We ran MPB, on r2SCAN+rVV10 with the gap of HSE06 on CuGaSi2N4 (space group Pc) and found that its short-wavelength limit of anomalous group-velocity dispersion in a waveguide is 563 nm.
When Be2Ga4Sn2GeO14 (space group P1) is calculated with MPB, on r2SCAN with the gap of HSE06, the short-wavelength limit of anomalous group-velocity dispersion in a waveguide is 571 nm.
When magnesium cadmium telluride (Mg2CdTe3) (space group Imm2) is calculated with MPB, on r2SCAN+rVV10 with the gap of HSE06, the short-wavelength limit of anomalous group-velocity dispersion in a waveguide is 831 nm.
When cadmium beryllium telluride (CdBe2Te3) (space group P42/mnm) is calculated with MPB, on r2SCAN+rVV10 with the gap of HSE06, the short-wavelength limit of anomalous group-velocity dispersion in a waveguide is 732 nm.